DFT results

| crystal | space group | system | theory | remark | result |
|---|---|---|---|---|---|
| HfO2/SiO2 on Si0.75Ge0.25(001) strained to Si | - | O atom (bonded to 4 Hf at 2.10 to 2.24 Å; 4.9 Å into the amorphous HfO2 from the SiO2/HfO2 interface nearest the channel's upper face) in a stack | r²SCAN ΔSCF on HSE06 geometries | atoms' shifts narrowly missed their lab check; one small model of the interface; the alloy is an ordered stand-in; a final state kept from drawing electrons into an empty level; includes this model's interface dipole | O 1s BE shift (vs. mean line inside the a-SiO₂ on top of the channel) -1.12 eV |
| amorphous InGaZnO₄ (a-InGaZnO₄) | - | O atom (neighbours Ga at 1.89 Å (which has 5 O), In at 2.07 Å (6 O), In at 2.28 Å (6 O), In at 2.52 Å (6 O)), defect-free, melt-quenched sample 1 | r²SCAN ΔSCF | not checked against measurements; a learned potential made the glass | O 1s chemical shift in binding energy, referenced to the average of all O sites in the defect-free film -0.43 eV |
| Ge(001)–HfO₂ interface | - | O atom (bonded to 2 Hf at 1.97 to 2.03 Å with an angle of 111°; 1.2 Å into the amorphous HfO2 from the interface) in a stack | PBEsol ΔSCF on HSE06 geometries | atoms' shifts narrowly missed their lab check; one small model of the interface | EB − ⟨EB⟩ for O 1s (average taken inside the amorphous HfO₂) -1.09 eV; O 1s BE shift due to initial-state effects, relative to the average BE inside the a-HfO₂ layer -0.78 eV; electronic relaxation contribution to the O 1s BE shift from the average over interior oxygen atoms of the amorphous HfO₂ -0.31 eV |
| quartz (silicon(IV) oxide) | P3₂21 | Al dopant on a Si site complexed with a Ge dopant on a Si site, charge -1, atom: O with 1 Ge at 1.70 Å and 1 Al at 1.74 Å, 1.7 Å from the defect | PBEsol ΔSCF on r²SCAN geometries | such values missed their lab check | O 1s core-level shift relative to the perfect crystal -2.24 eV |
| bixbyite diindium trioxide | - | Ge dopant on an In site, charge +1, on the In site with 6 O at 2.18 Å, atom: O with 1 Ge at 1.95 Å and 3 In at 2.20 to 2.29 Å, 2.0 Å from the defect | HSE06 ΔSCF on r²SCAN geometries | such values missed their lab check | O 1s core-level shift relative to the perfect crystal 0.59 eV |
| a-InZnO (In:Zn = 1:1) | - | O atom (neighbours Zn at 1.94 Å (which has 4 O), In at 2.09 Å (5 O), In at 2.24 Å (6 O), Zn at 2.27 Å (4 O); 1.68 Å from the defect) at an O vacancy (charge +2; the missing O was bonded to 1 In and 3 Zn; nearest metals Zn at 1.9 Å, In at 2.1 Å, Zn at 2.2 Å, Zn at 3.1 Å and Zn at 3.2 Å) | HSE06 ΔSCF on r²SCAN geometries | not checked against measurements; a learned potential made the glass; without the cell's charged background, about 0.2 eV higher per unit of positive charge | O 1s chemical shift in binding energy, referenced to the average of all O sites in the defect-free film 0.72 eV |
| amorphous Ga₂O₃ (a-Ga₂O₃) | - | O atom (neighbours Ga at 1.86 Å (which has 5 O), Ga at 1.90 Å (5 O), Ga at 1.91 Å (4 O)), defect-free, melt-quenched sample 1 | r²SCAN ΔSCF | not checked against measurements; a learned potential made the glass | O 1s chemical shift in binding energy, referenced to the average of all O sites in the defect-free film -0.10 eV |
| SiO2 on Si(111) | - | O atom (bonded to 2 Si at 1.60 to 1.65 Å with an angle of 151°; 3.9 Å from the defect's centre; 0.9 Å into the amorphous SiO2 from the interface) at a Si dangling bond (backed by three Si, a centre of the Pb family) (charge 0; spin moment 1 μB; 0.8 Å into the Si from the interface) in a stack | PBEsol ΔSCF on HSE06 geometries | atoms' shifts narrowly missed their lab check; one small model of the interface; the mean of any spin-split line | EB − ⟨EB⟩ for O 1s (average taken inside the amorphous SiO₂ without the defect) -0.93 eV |
| a-InGaO (In:Ga = 1:5) | - | O atom (neighbours Ga at 1.90 Å (which has 4 O), Ga at 1.93 Å (4 O), Ga at 1.98 Å (4 O); 3.88 Å from the defect) at an O vacancy (charge +2; the missing O was bonded to 3 Ga; nearest metals Ga at 2.0 Å, Ga at 2.1 Å, Ga at 2.5 Å, In at 3.0 Å and Ga at 3.3 Å) | LAK ΔSCF on r²SCAN geometries | not checked against measurements; a learned potential made the glass; without the cell's charged background, about 0.2 eV higher per unit of positive charge | O 1s chemical shift in binding energy, referenced to the average of all O sites in the defect-free film 0.69 eV |
| amorphous mixed oxide of indium, gallium and zinc in the atomic proportions 2:1:2 | - | O atom (of those within 4 Å) whose 1s level changes most at an O vacancy holding one H (charge +1) | HSE06 ΔSCF on r²SCAN geometries | not checked against measurements; a learned potential made the glass; without the cell's charged background, about 0.2 eV higher per unit of positive charge; some sites include a lasting rearrangement of the glass | O 1s XPS binding-energy shift from the element's mean in the defect-free film (12-site average) 0.15 eV; minimum ΔEB(O 1s) over 12 sites, referenced to the mean for O in the defect-free film -0.49 eV; O 1s BE shift vs. the defect-free film's O mean (highest of 12 sites) 0.90 eV |
| monoclinic HfO2(010) between TiN(001) electrodes with 3.7 more O per nm² | - | O atom (bonded to 2 Ti at 1.80 to 2.65 Å and 1 Hf at 1.96 Å; bonded to the added Ti; 1.8 Å into the monoclinic HfO2(010) from the electrode's outer plane) at Ti on Hf's site (3.2 Å into the monoclinic HfO2(010) from the electrode's outer plane) in a stack | LAK ΔSCF on r²SCAN geometries | atoms' shifts narrowly missed their lab check; one small model of the interface | XPS binding-energy shift of O 1s from the same atom's defect-free value -0.57 eV |
| (100)-oriented orthorhombic Hf₀.₅Zr₀.₅O₂ on amorphous Al₂O₃ | - | O atom (bonded to 2 Hf at 2.08 to 2.22 Å and 2 Zr at 2.10 to 2.44 Å; 2.8 Å into the orthorhombic Hf0.5Zr0.5O2 from the interface) in a stack | r²SCAN ΔSCF on HSE06 geometries | atoms' shifts narrowly missed their lab check; one small model of the interface; the alloy is an ordered stand-in | O 1s XPS chemical shift referenced to the mean line in the interior of the orthorhombic Hf₀.₅Zr₀.₅O₂ 0.03 eV |
| amorphous mixed oxide of indium, gallium and zinc in the atomic proportions 1:3:2 | - | O atom (neighbours Ga at 1.81 Å (which has 4 O), Zn at 1.93 Å (4 O), In at 2.09 Å (5 O)), defect-free, melt-quenched sample 4 | HSE06 ΔSCF on r²SCAN geometries | not checked against measurements; a learned potential made the glass | O 1s chemical shift in binding energy, referenced to the average of all O sites in the defect-free film -0.24 eV |
| a-InGaO (In:Ga = 1:2) | - | O atom (neighbours Ga at 1.88 Å (which has 4 O), Ga at 1.89 Å (4 O), In at 2.27 Å (5 O); 2.92 Å from the defect) at an O vacancy holding one H (charge +1; as H on metal; the missing O was bonded to 2 In and 1 Ga; nearest metals Ga at 1.9 Å, In at 2.2 Å, In at 2.4 Å, Ga at 3.0 Å and Ga at 3.4 Å) | LAK ΔSCF on r²SCAN geometries | not checked against measurements; a learned potential made the glass; without the cell's charged background, about 0.2 eV higher per unit of positive charge | O 1s chemical shift in binding energy, referenced to the average of all O sites in the defect-free film 0.51 eV |
| amorphous mixed oxide of indium, gallium and zinc in the atomic proportions 3:1:1 | - | O atom (neighbours Zn at 1.95 Å (which has 4 O), Zn at 1.96 Å (4 O), Zn at 2.05 Å (4 O), In at 2.23 Å (6 O); 2.9 Å from the defect) at an O vacancy (charge +2; the missing O was bonded to 2 In and 2 Zn; nearest metals In at 2.0 Å, Zn at 2.3 Å, Zn at 2.3 Å, In at 3.0 Å and Zn at 3.4 Å) | r²SCAN ΔSCF | not checked against measurements; a learned potential made the glass; includes a lasting rearrangement of the glass; without the cell's charged background, about 0.2 eV higher per unit of positive charge | O 1s chemical shift in binding energy, referenced to the average of all O sites in the defect-free film 0.53 eV |
| a-InGaO (In:Ga = 1:1) | - | O atom (neighbours Ga at 1.89 Å (which has 5 O), In at 2.02 Å (6 O), In at 2.19 Å (5 O)), defect-free, melt-quenched sample 1 | LAK ΔSCF on r²SCAN geometries | not checked against measurements; a learned potential made the glass | O 1s chemical shift in binding energy, referenced to the average of all O sites in the defect-free film -0.58 eV |
| Rh(111) (clean surface) | - | O atom (bonded to H and C, and to Rh of the surface) of intact adsorbed iPrOH, surface coverage 1.01 nm⁻² | r²SCAN ΔSCF on r²SCAN+rVV10 geometries | not checked against measurements | core-level O 1s binding-energy shift (relative to O bonded to H and C in gaseous iPrOH, after adding the adsorbate-free surface's work function) -0.71 eV; initial-state part of the O 1s shift (relative to O bonded to H and C in gaseous iPrOH, after adding the adsorbate-free surface's work function) 2.48 eV; final-state (screening) part of the O 1s shift (relative to O bonded to H and C in gaseous iPrOH, after adding the adsorbate-free surface's work function) -3.19 eV |
| monoclinic ZrO2(010) between TiN(001) electrodes with 5.5 more O per nm² | - | O atom (bonded to 4 Zr at 2.20 to 2.23 Å; 4.4 Å into the monoclinic ZrO2(010) from the electrode's outer plane) in a stack | LAK ΔSCF on r²SCAN geometries | atoms' shifts narrowly missed their lab check; one small model of the interface; the shift's zero is unsure by a few tenths of an eV | O 1s BE shift (reference: mean peak position in monoclinic ZrO₂(010), 3–5.5 Å from the metal) 0.04 eV |
| amorphous mixed oxide of indium, gallium and zinc in the atomic proportions 3:1:2 | - | O atom (neighbours In at 2.12 Å (which has 4 O), In at 2.17 Å (5 O), Zn at 2.18 Å (4 O), In at 2.22 Å (5 O); 2.54 Å from the defect) at interstitial H (charge -1; as H on metal; nearest metals Zn at 1.8 Å, In at 1.8 Å, Ga at 2.3 Å, Zn at 2.6 Å and In at 3.5 Å) | LAK ΔSCF on r²SCAN geometries | not checked against measurements; a learned potential made the glass; usually not the lowest form at this charge; without the cell's charged background, about 0.2 eV higher per unit of positive charge | O 1s chemical shift in binding energy, referenced to the average of all O sites in the defect-free film -0.27 eV |
| amorphous mixed oxide of indium, gallium and zinc in the atomic proportions 2:1:3 | - | O atom (of a hydroxyl; neighbours Zn at 2.16 Å (which has 6 O), In at 2.19 Å (5 O), Zn at 2.28 Å (5 O); H at 0.974 Å; 0.97 Å from the defect) at interstitial H (charge -1; as a hydroxyl; nearest metals Zn at 2.5 Å, Zn at 2.5 Å, Zn at 2.6 Å, In at 2.7 Å and In at 2.7 Å) | LAK ΔSCF on r²SCAN geometries | a learned potential made the glass; metals trap two of the electrons, and in HSE06 such forms are almost never as stable as charge +1; includes a lasting rearrangement of the glass; without the cell's charged background, about 0.2 eV higher per unit of positive charge | O 1s chemical shift in binding energy, referenced to the average of all O sites in the defect-free film 0.97 eV |
| a-InZnO (In:Zn = 1:5) | - | O atom (neighbours Zn at 1.94 Å (which has 3 O), Zn at 2.00 Å (4 O), Zn at 2.00 Å (4 O), Zn at 2.09 Å (4 O); 2.35 Å from the defect) at an O vacancy (charge +2; the missing O was bonded to 4 Zn; nearest metals Zn at 2.0 Å, Zn at 2.4 Å, Zn at 2.4 Å, Zn at 2.5 Å and Zn at 3.2 Å) | HSE06 ΔSCF on r²SCAN geometries | not checked against measurements; a learned potential made the glass; includes a lasting rearrangement of the glass; without the cell's charged background, about 0.2 eV higher per unit of positive charge | O 1s chemical shift in binding energy, referenced to the average of all O sites in the defect-free film 0.46 eV |
| a-InZnO (In:Zn = 5:1) | - | hydroxyl's O at interstitial H (charge -1; with two electrons trapped on metals) | r²SCAN ΔSCF | a learned potential made the glass; without the cell's charged background, about 0.2 eV higher per unit of positive charge; most sites may ionize in a larger cell; most sites include a lasting rearrangement of the glass; most sites are probably less stable than at charge +1 | O 1s XPS binding-energy shift from the element's mean in the defect-free film (8-site average) 1.15 eV; minimum ΔEB(O 1s) over 8 sites, referenced to the mean for O in the defect-free film 0.44 eV; O 1s BE shift vs. the defect-free film's O mean (highest of 8 sites) 1.52 eV |
| amorphous mixed oxide of indium, gallium and zinc in the atomic proportions 1:2:1 | - | O atom (neighbours Ga at 1.82 Å (which has 4 O), In at 2.06 Å (4 O), In at 2.24 Å (5 O); 3.21 Å from the defect) at an O vacancy (charge +2; the missing O was bonded to 2 Ga and 1 Zn; nearest metals Zn at 2.1 Å, Ga at 2.7 Å, Ga at 2.9 Å, Ga at 3.3 Å and Ga at 3.3 Å) | HSE06 ΔSCF on r²SCAN geometries | not checked against measurements; a learned potential made the glass; includes a lasting rearrangement of the glass; without the cell's charged background, about 0.2 eV higher per unit of positive charge | O 1s chemical shift in binding energy, referenced to the average of all O sites in the defect-free film -0.42 eV |
| a-InGaO (In:Ga = 2:1) | - | O atom (neighbours Ga at 1.87 Å (which has 4 O), Ga at 1.88 Å (4 O), In at 2.15 Å (5 O); 1.97 Å from the defect) at an O vacancy (charge 0; the missing O was bonded to 3 In and 1 Ga; nearest metals In at 1.7 Å, In at 2.0 Å, Ga at 2.2 Å, In at 2.7 Å and Ga at 3.3 Å) | HSE06 ΔSCF on r²SCAN geometries | not checked against measurements; a learned potential made the glass; includes a lasting rearrangement of the glass | O 1s chemical shift in binding energy, referenced to the average of all O sites in the defect-free film 0.89 eV |
| (2×1)-reconstructed Si(100) surface with each dimer atom capped by one F | - | O atom (in C7H5CoO2; bonded to C, and to Si of the surface) of reacted CoCp(CO)2 (inserted into a surface Si-Si bond), surface coverage 0.85 nm⁻² | PBEsol ΔSCF on r²SCAN+rVV10 geometries | not checked against measurements; other products may be lower | core-level O 1s binding-energy shift (relative to O bonded to C in gaseous CoCp(CO)2) -0.93 eV |
| amorphous HfO₂/monolayer MoS₂ stack | - | O atom (bonded to 1 O at 1.46 Å and 3 Hf at 2.21 to 2.38 Å; 1.5 Å from the defect's centre; 2.7 Å into the amorphous HfO2 from the interface) at an O dangling bond (backed by two Hf) (charge +1; 1.8 Å into the amorphous HfO2 from the interface) in a stack | PBEsol ΔSCF on HSE06+D3(BJ) geometries | atoms' shifts narrowly missed their lab check; one small model of the interface | EB − ⟨EB⟩ for O 1s (average taken inside the amorphous HfO₂ without the defect) 2.43 eV; oxygen 1s chemical shift excluding final-state screening, referred to the average photoemission line inside the amorphous HfO₂ film without the defect 2.56 eV; O 1s final-state shift, referenced to the mean peak position in the interior of the pristine amorphous HfO₂ -0.13 eV |
| amorphous In-Ga-Zn oxide (In:Ga:Zn = 5:1:3) | - | O atom (of a hydroxyl; neighbours Ga at 1.95 Å (which has 4 O), Zn at 1.96 Å (4 O), In at 2.43 Å (5 O); H at 1.082 Å; 1.08 Å from the defect) at interstitial H (charge -1; as a hydroxyl; nearest metals Zn at 2.4 Å, Ga at 2.5 Å, In at 2.6 Å, In at 2.7 Å and In at 2.8 Å) | LAK ΔSCF on r²SCAN geometries | a learned potential made the glass; metals trap two of the electrons, and in HSE06 such forms are almost never as stable as charge +1; without the cell's charged background, about 0.2 eV higher per unit of positive charge | O 1s chemical shift in binding energy, referenced to the average of all O sites in the defect-free film 1.31 eV |
| hydroxylated monoclinic HfO₂ (1̄11) facet with 2.3 terminal OH and 2.3 μ-OH groups per nm² | - | O atom (in ClHHfO; bonded to H and Hf, and to Hf of the surface) of the adsorbed product of the step (O)2HfCl2* + H2O → (O)2HfCl(OH)* + HCl (earlier: HfCl4 binds at O-H and loses Cl as HCl, then the grafted group loses Cl as HCl to another O-H), surface coverage 0.76 nm⁻² | HSE06 ΔSCF on r²SCAN+rVV10 geometries | not checked against measurements; the product may have lower forms | O 1s binding energy shift relative to O bonded to 2 H in gas-phase H₂O -2.46 eV |
| a-GaZnO (Ga:Zn = 5:1) | - | O atom (neighbours Ga at 1.93 Å (which has 5 O), Ga at 1.93 Å (4 O), Ga at 2.00 Å (5 O); 2.69 Å from the defect) at an O vacancy holding one H (charge +1; as H on metal; the missing O was bonded to 3 Ga; nearest metals Ga at 1.8 Å, Ga at 2.2 Å, Ga at 2.4 Å, Ga at 3.3 Å and Ga at 3.5 Å) | LAK ΔSCF on r²SCAN geometries | not checked against measurements; a learned potential made the glass; without the cell's charged background, about 0.2 eV higher per unit of positive charge | O 1s chemical shift in binding energy, referenced to the average of all O sites in the defect-free film 0.28 eV |
| amorphous mixed oxide of indium, gallium and zinc in the atomic proportions 4:2:3 | - | O atom (neighbours Ga at 1.82 Å (which has 4 O), Zn at 2.01 Å (5 O), In at 2.03 Å (5 O)), defect-free, melt-quenched sample 4 | HSE06 ΔSCF on r²SCAN geometries | not checked against measurements; a learned potential made the glass | O 1s chemical shift in binding energy, referenced to the average of all O sites in the defect-free film 0.06 eV |
| a-SiO₂ between two Ru(0001) contacts (1.1 extra O/nm²) | - | O atom (bonded to 1 Si at 1.58 Å and 1 Ru at 2.00 Å with an angle of 119°; 2.0 Å into the amorphous SiO2 from the electrode's outer plane) in a stack | r²SCAN ΔSCF | atoms' shifts narrowly missed their lab check; one small model of the interface; the shift's zero is unsure by a few tenths of an eV | core-level shift (CLS) of O 1s from its mean binding energy in amorphous SiO₂ between 3 and 5.5 Å from the metal -2.15 eV |
| TaN(100) (cubic, clean, distorted) | - | O atom (bonded to H and C, and to Ta of the surface; donating an H bond to O) of intact adsorbed acetylacetone (enol), surface coverage 0.65 nm⁻² | r²SCAN ΔSCF on r²SCAN+rVV10 geometries | not checked against measurements; the thin slab distorts; the surface is metastable, as it has a lower form; the slab is probably too thin, so it may be 0.4 eV off; at best metastable, as a reacted form is lower | core-level O 1s binding-energy shift (relative to O bonded to H and C in gaseous Hacac, after adding the adsorbate-free surface's work function) -2.26 eV; initial-state part of the O 1s shift (relative to O bonded to H and C in gaseous Hacac, after adding the adsorbate-free surface's work function) 0.21 eV; final-state (screening) part of the O 1s shift (relative to O bonded to H and C in gaseous Hacac, after adding the adsorbate-free surface's work function) -2.47 eV |